Computed values

Calculations on Co4Ga in I4/m, tetragonal with r2SCAN meta-GGA yield a bulk elastic modulus of 185 GPa.
Calculations on LiCl in P63/mmc with r2SCAN meta-GGA yield a bulk elastic modulus of 35 GPa. As measured, LiCl (rocksalt, Fm-3m) has a bulk modulus of 29.8 GPa (298 K, isothermal, from compiled compressibilities).
With r2SCAN meta-GGA, we obtain for Ir2FeGa in P4_2/mmc, tetragonal a bulk elastic modulus of 254 GPa.
Calculations on Y4MnFe2AlO12 in P2_1/c, monoclinic with r2SCAN meta-GGA yield a bulk elastic modulus of 191 GPa.